Simulation summary

Bi2CuO4 (P4/ncc)
functional: r2SCAN+U
r2SCAN+U full-QHA orientation-averaged linear expansion coefficient α$_L$(300 K): 8.8 ppm/°C
percentage of the positive CTE contribution offset by negative-Grüneisen modes at room temperature (r2SCAN+U): 0.00 %

VTi$_2$O$_5$ (C2/c)
functional: r2SCAN+U
r2SCAN+U full-QHA orientation-averaged linear expansion coefficient α$_L$(300 K): 5.5 ppm/°C
percentage of the positive CTE contribution offset by negative-Grüneisen modes at room temperature (r2SCAN+U): 1 %